Compound & Space group & System & Method & Cell length a [Å] & Cell length b [Å] & Unit-cell edge length c [Å] & Crystallographic density D$_{x}$ [g cm⁻³] & Mean nearest-neighbor separation [Å] & Shortest bond length from Si to its first coordination sphere [Å] \\
\hline
ordered Ge$_{0.25}$Si$_{0.75}$ & P2/m, monoclinic & (100) biaxial strain, ε = -2.4% & DFT (r2SCAN) & 6.766 & 3.796 & 6.564 & 3.265 & 2.333 & 2.325 \\